Calculated properties

Within HSE06+D3(BJ), ordered InP₀.₅Sb₀.₅(112̄0) surface (space group P3m1) (17.8 Å film) is found to have an electron affinity of 4.19 eV.

Within LAK, the (010) surface of GeSi3O8 (space group Immm) (9.0 Å film) is found to have an electron affinity of 4.23 eV.

Within PBE, AlAsInP(0 1 0) surface (space group Pm) (6.1 Å film) is found to have an electron affinity of 4.74 eV.

Within PBEsol, monoclinic aluminum orthoniobate(1 0 0) surface (space group C2/m) (11.6 Å film) is found to have an electron affinity of 4.39 eV.

Within PBEsol, ordered Cd₀.₅Zn₀.₅Te(112̄0) surface (space group P3m1) (11.0 Å film) is found to have an electron affinity of 3.66 eV.

AuLi₃S₂(0 1 0) surface (space group Ibam) (5.6 Å film) was studied in HSE06@PBE, where its electron affinity equals 1.68 eV.

Within r2SCAN, ordered InSb₀.₅As₀.₅(0 1 0) surface (space group Cm) (20.1 Å film) is found to have an electron affinity of 4.22 eV.

magnesium ditantalate(0 0 1) surface (space group P4₂/mnm) (9.2 Å film) was studied in HSE06@PBE, where its electron affinity equals 4.26 eV.

beta-GaInO₃(1 0 0) surface (6.4 Å film) was studied in PBEsol, where its electron affinity equals 4.87 eV.

Within HSE06, a free-standing 2D crystal of Br₃Cl₂Cr₂I is found to have an electron affinity of 4.49 eV.

Within PBE, BC8 elemental silicon(0 0 1) surface (6.7 Å film, hydrogen-capped) is found to have an electron affinity of 3.65 eV.

The (010) surface of K2BiSbTe4 (space group C2/m) (8.9 Å film) was studied in PBEsol, where its electron affinity equals 3.20 eV.